Simulation summary

At the PBEsol on rescaled r2SCAN geometries level, the substitutional-interstitial Ru-O pair (Ru on the Mo site) in cubic Mo (space group Im-3m, cubic) (108-site cell, d$_{pair}$ = 2.95 Å, 2 host neighbors in common, CN(O–Mo) = 4) (remark: not checked against measurements; the interaction reaches far, so further shells and periodic images may matter) shows a binding energy E$_b$ (positive values indicate an attractive interaction) of 0.198 eV.

According to HSE06, Ga-site Cd paired with Ga-site Ge in wurtzite GaN (charge +1, spin 1/2, about C1 symmetry, nucleus: Ge with 4 N at 1.83 to 1.89 Å, part of the defect, 3.92 Å from the atom with the most spin) (remark: the isotropic part lacks core polarization) has a ⁷³Ge principal hyperfine coupling constant of smallest magnitude of 0.77 MHz, an intermediate-magnitude principal value of the ⁷³Ge hyperfine tensor of 0.85 MHz and a principal component of A(⁷³Ge) with the largest absolute value of 0.89 MHz.

According to TASK on r2SCAN geometries, rutile GeO$_2$ (P42/mnm) with a 6.25% Nb fraction on the Ge sublattice (2.2×10²¹ cm⁻³) (neutral dopants on a regular lattice, r2SCAN cell of the dopant-free crystal, SOC off) (remark: not checked against measurements) has a computed bandgap of the undoped material of 3.378 eV.

According to RPBE//rev-vdW-DF2, the reaction CoH(PF$_3$)$_4$(g) + 2 SiH$_3$N(CH$_3$)$_2$(g) → CoSi$_2$(s) + 4 PF$_3$(g) + 2 CH$_3$NCH$_2$(g) + 9/2 H$_2$(g) (remark: this method missed its lab check, putting depositions too far uphill) has an E$_{elec}$(products) − E$_{elec}$(reactants) of 2.55 eV, a Δ$_r$G at 200 °C, p$_i$ = 1 bar for every gas of -3.08 eV, a Δ$_r$G at 300 °C, p$_i$ = 1 bar for every gas of -4.10 eV and a Δ$_r$G at 400 °C, p$_i$ = 1 bar for every gas of -5.11 eV.

At the r2SCAN on HSE06 geometries level, O-site Se in bixbyite In$_2$O$_3$ (charge +1, spin 1/2, about C1 symmetry, nucleus: In with 6 O at 2.12 to 2.25 Å, 3.51 Å from the atom with the most spin) (remark: this charge is never the stable one; the isotropic part lacks core polarization) shows a ¹¹⁵In isotropic hyperfine constant of -53.5 MHz and an axial component of the ¹¹⁵In hyperfine tensor, (A∥ − a$_{iso}$)/2 of -1.33 MHz.

At the r2SCAN+rVV10 level, an MFM capacitor at V = 0 (film: Pca21 Hf$_{0.5}$Zr$_{0.5}$O$_2$ (001), both electrodes: Ti (0001)) (8 cation planes thick, ordered alloy, hcp Ti strained to fit the film, abrupt single-domain model, polarization counted from cubic fluorite, at the interface that the polarization points toward) (remark: not checked against measurements; the film became distorted at an interface; the film reconstructed here) shows an area-normalised count of contacts from film oxygen to electrode titanium of 22.7 per nm², a length of the shortest contact between oxygen in the film and titanium in the electrode of 2.04 Å, a mean separation of film O and electrode Ti atoms in contact across the interface of 2.17 Å, an area-normalised count of contacts from film hafnium to electrode titanium of 12.6 per nm², a length of the shortest contact between hafnium in the film and titanium in the electrode of 2.90 Å and a mean separation of film Hf and electrode Ti atoms in contact across the interface of 3.22 Å.

According to HSE06 on r2SCAN geometries, an O atom (bonded to 2 In and 1 Ga; to 2 In and 2 Ga without the defect; 2.13 Å from the defect) at an O vacancy holding one H (charge +1; as H on metal; the missing O was bonded to 3 In and 1 Ga; nearest metals In at 2.2 Å, In at 2.2 Å, In at 2.2 Å, Ga at 2.3 Å and Ga at 4.0 Å) in amorphous In-Ga-O with In:Ga = 2:1 (remark: such values missed their lab check; a learned potential made the glass) has a ¹⁷O quadrupolar coupling constant C_Q of 5.67 MHz.

According to optB88-vdW//rev-vdW-DF2, the reaction Cu(acac)2* → Cu(acac)* + acac* on Al-terminated θ-CuAl2(001) precovered with 1.1 acac per nm² (1.83 nm² cell, acac: acetylacetonate) (remark: the same calculation in rev-vdW-DF2 missed its lab check on clean surfaces' barriers; the saddle has no imaginary mode on a rigid slab) has an E$_{TS}$ relative to the gas-phase reactant of -5.16 eV.

At the dielectric-dependent r2SCAN hybrid on r2SCAN geometries level, Se_P at the In core of the 90° Shockley partial dislocation in cubic InP (space group F-43m, cubic) (Burgers vector 1/6⟨112⟩, line along ⟨110⟩, glide plane (111), core structure: glide set, with the double-period reconstruction, one defect per 16.7 Å of line) (remark: the same calculation in r2SCAN missed its lab check in Si; includes the potential of a charged line, which depends on the cell) shows an E$_b$ to the dislocation (q = +1, E$_b$ > 0 attractive) of 0.53 eV.

According to PBEsol, the band of the antisymmetric C-H stretch of CH2 bonded to C and N (the higher in wavenumber of 2 such; one mode per cell) at the reacting site before the step O-H* + (O)2Hf(NEtMe)2* → (O)3Hf(NEtMe)* + HNEtMe (earlier: Hf(NEtMe)4 binds at O-H and loses NEtMe as HNEtMe, then the grafted group loses NEtMe as HNEtMe to another O-H) on amorphous SiO2 with 4.1 OH per nm² (1.5 nm² cell) (remark: not checked against measurements; one small patch, and a learned potential made the glass) has an infrared intensity per cell for polarization perpendicular to the surface of 0.7 km/mol.

At the transition-state theory on HSE06-D3(BJ)//r2SCAN+rVV10 level, the reaction O-H* + GaMe3 → O-GaMe2* + CH4 (first ligand exchange) on OH-terminated anatase TiO$_2$(001) with 4.7 terminal OH groups per nm² (in-plane supercell area 1.28 nm²) (remark: r2SCAN+rVV10 missed its lab check on barriers) shows a log10 r (r in s⁻¹ per free site), from the gas phase at 1 Torr and 200 °C of 4.0, a log10 r (r in s⁻¹ per free site), from the gas phase at 1 Torr and 300 °C of 3.2, a log10 r (r in s⁻¹ per free site), from the gas phase at 1 Torr and 400 °C of 2.6, a common logarithm of the rate constant in s⁻¹ for the adsorbed reactant to cross the barrier at 100 °C of 5.9, a common logarithm of the rate constant in s⁻¹ for the adsorbed reactant to cross the barrier at 200 °C of 7.3 and a common logarithm of the rate constant in s⁻¹ for the adsorbed reactant to cross the barrier at 300 °C of 8.2.

At the r²SCAN level, an In atom (bonded to 6 O; 3.85 Å from the defect) at an O vacancy (charge 0; the missing O was bonded to 2 Ga and 2 Zn; nearest metals Zn at 1.5 Å, Ga at 1.5 Å, Zn at 2.3 Å, Ga at 2.3 Å and Ga at 3.5 Å) in a-In–Ga–Zn–O with cation ratio In:Ga:Zn = 1:3:2 (remark: not checked against measurements; a learned potential made the glass; with the core hole its sign may differ) shows an In 1s XPS binding energy shift (initial-state approximation) referenced to the mean of all In sites in the defect-free film of -0.29 eV and an initial-state ΔBE(In 1s) vs. the same atom without the defect of 0.06 eV.